Calculated properties

According to r²SCAN+rVV10, a (021)-oriented surface of AuTaTe₅ (Cmcm) (outermost layer Te, subsurface Te, Ta and Te) has a WF of 4.97 eV. According to r2SCAN meta-GGA, a (010)-oriented surface of TiCoB₃ (Cmcm) (outermost layer Co, subsurface B) has a γ_surf of 2.85 J/m². At the r²SCAN with HSE06 band edges level, Ga vacancy in GaAl2N3 (Cm) (site 2a at 0.33 0 0.66, in the growth that favours it most) shows a defect formation enthalpy with the Fermi energy at midgap of 6.74 eV. At the r²SCAN+rVV10 with HSE06 band edges level, Se_S in triclinic NbS₃ (Wyckoff 2i, x = 0.38, y = 0.38, z = 0.19, growth conditions giving the defect its lowest formation energy) (remark: further charges may be stable) shows a defect formation enthalpy with the Fermi energy at midgap of 0.19 eV. At the r2SCAN meta-GGA level, interstitial Sn diffusion in corundum Al₂O₃ (+4 charge state) (remark: 1 of the search's elastic bands or relaxations gave no result, which could hide a lower path; In r2SCAN a form with the displaced host atom further from the guest, or the host further rearranged, lies up to 0.4 eV below the lowest compact form) shows a migration barrier in all three dimensions of 3.87 eV. At the r²SCAN with HSE06 band edges level, Pm_Ca in Ca₂ZrO₄ (Pbam) (remark: further charges may be stable) shows a ZPL energy for hole capture by the 0 charge state of 4.84 eV, a d_FC (hole capture, initial charge state 0) of 0.98 eV, an average vibrational quantum for hole capture by a center of charge 0 of 65 meV, a lower bound on the Huang–Rhys factor S for hole capture in charge state 0 of 15.0, a classical barrier for nonradiative hole capture in charge state 0 of 3.82 eV and a PL band maximum ħω_max for radiative capture of a VBM hole in charge state 0 of 3.86 eV. At the HSE06 hybrid DFT level, S_Cl in BaCl₂·H₂O (Pnma) (multiplicity 4, Wyckoff letter c, fractional position 0.38, 0.25, 0.83) (remark: further charges may be stable) shows a (3+/+) charge transition level above the VBM of 0.76 eV, a (3+/+) charge transition level below the CBM of 5.86 eV, a (+/-) charge transition level above the VBM of 2.43 eV and a (+/-) charge transition level below the CBM of 4.18 eV. At the r2SCAN meta-GGA level, a (011̄1)-oriented surface of KNaThF₆ (P3̄) (outermost layer F, subsurface KF₂) shows a filled surface-state position with respect to the VB maximum of 0.40 eV and a mean in-plane tensile surface stress of 0.1 N/m. At the r2SCAN meta-GGA level, the (010) surface of NbW5 (Cmmm) (ending in half a plane of NbW over 2 W) shows a γ_surf of 4.06 J/m². At the r²SCAN with HSE06 band edges level, Sr₃W₂O₉ (C2/c) (remark: only lower bounds) shows an n-type doping limit below the CBM of -0.03 eV. According to r²SCAN with HSE06 band edges, Mg on In's site in In3GaP4 (P-43m) has a (0/-) charge transition level above the VBM of 0.05 eV and a (0/-) charge transition level below the CBM of 1.52 eV. According to HSE06 hybrid DFT, a (110)-oriented surface of spinel Mg₂GeO₄ (outermost layer a half layer of MgO₂, subsurface MgGeO₂, from the bulk band edges) has a valence band maximum below the vacuum level of 8.74 eV. At the r2SCAN meta-GGA level, a (110)-oriented surface of Ga₂SiSe (I4̄2d) (outermost layer Ga, subsurface SiSe, from the bulk band edges) shows a valence band maximum below the vacuum level of 5.22 eV. At the HSE06 hybrid DFT level, V_In in InSb₂S₄Cl (C2/m) (remark: further charges may be stable) shows a (3+/2+) charge transition level above the VBM of 0.48 eV, a (3+/2+) charge transition level below the CBM of 1.72 eV, a (2+/+) charge transition level above the VBM of 0.70 eV, a (2+/+) charge transition level below the CBM of 1.50 eV, a (+/3-) charge transition level above the VBM of 1.15 eV and a (+/3-) charge transition level below the CBM of 1.05 eV. At the r²SCAN with HSE06 band edges level, Mg_Te in Sr₂MgTeO₆ (C2/m) (defect formation energy minimized over growth conditions) (remark: further charges may be stable) shows a defect formation energy of the -1 charge state for E_F at the valence band edge of 6.85 eV, a defect formation energy of the -2 charge state for E_F at the valence band edge of 8.78 eV, a defect formation energy of the -3 charge state for E_F at the valence band edge of 10.74 eV and a defect formation energy of the -4 charge state for E_F at the valence band edge of 13.59 eV. At the HSE06 hybrid DFT level, La on Hg's site in HgZn2Se3 (Cc) shows a (+/0) charge transition level above the VBM of 1.44 eV and a (+/0) charge transition level below the CBM of 0.00 eV. According to r2SCAN meta-GGA, Sr2CuF6 (Cmce) has a ΔE_hull of 2 meV atom⁻¹, a cohesive energy of 4.87 eV per atom and a density of 4.37 g/cc. In the lab, Sr2CuF6 (P-4b2) shows a density of 4.36 g/cm³ (X-ray density, X-ray powder diffraction). According to HSE06 hybrid DFT, Wᵢ in wolframite-type ZnWO₄ (remark: further charges may be stable) has a (+/0) charge transition level above the VBM of 3.12 eV and a (+/0) charge transition level below the CBM of 1.26 eV. According to r²SCAN+rVV10, a (0001)-oriented surface of Bi₂Sn₃Te₆ (R3̄m) (outermost layer Te, subsurface Bi, from the bulk band edges) has a valence band maximum below the vacuum level of 4.67 eV. At the HSE06 hybrid DFT level, a (131)-oriented surface of Sc₂Se₃ (C2/c) (outermost layer Sc₂Se₃, subsurface Sc₂Se₃, from the bulk band edges) shows an electron affinity χ of 4.21 eV. At the r2SCAN meta-GGA level, a (101)-oriented surface of lithiotantite (LiTa₃O₈) (outermost layer 8 O, subsurface LiTa₃) shows a calculated surface electronic gap of 3.05 eV. At the r²SCAN with HSE06 band edges level, Ir_Ta in B-Ta₂O₅ (defect formation energy minimized over growth conditions) shows a defect formation enthalpy with the Fermi energy at midgap of 1.73 eV. According to HSE06 hybrid DFT, a nearest-neighbor F_O–Mg_Hf pair in HfO₂ (Pca2₁) has a M_tot (q = -1) of 0 μB and a M_tot (q = -3) of 0 μB. At the HSE06 hybrid DFT level, the (010) surface of BaBOF3 (P21/c) (ending in F over B, from the bulk band edges) shows a valence band maximum below the vacuum level of 11.09 eV.